Crystal	Space group	Case	Theory	Remark	Result
HfS2	R-3m	on the lattice of MoS2	r²SCAN+rVV10	-	average DOS within approximately ±0.2 eV of the Fermi level 0.219 states/eV per atom; avg. Fermi velocity v_F 5.433 10⁵ m/s
orthorhombic Mg2TaN3	Cmce	-	PET-OMat-S (machine-learned potential)	without LO-TO splitting	highest Γ-point phonon frequency 933 cm^-1
C3Si7	Cm	+0.8% biaxial strain in the (001) plane	GFN1-xTB (tight binding)	-	V/N 15.1 Å³ per atom
cubic HfNb3Co8Ru4	Pm-3m	-	DFT-PBEsol	-	net magnetic moment μ 0.72 μB/atom
trigonal GaAlAs2	P3m1	on the lattice of GaAlP2	TM	-	electron effective mass 0.28 m_e
rhombohedral Ti7Ni6	R-3m	+1.5% biaxial strain in the (0001) plane	DFT-PBEsol	-	average DOS within approximately ±0.4 eV of the Fermi level 1.234 states/eV per atom; elastic strain energy 5.102 meV/atom; average in-plane stress (tensile positive) 3.941 GPa
tetragonal Rb2NbO3F	I4mm	-	DFT-PBEsol	without LO-TO splitting	highest Γ-point phonon frequency 784 cm^-1
monoclinic TaWZrS6	Cm	-	DFT (LDA)	-	average DOS within approximately ±0.2 eV of the Fermi level 0.417 states/eV per atom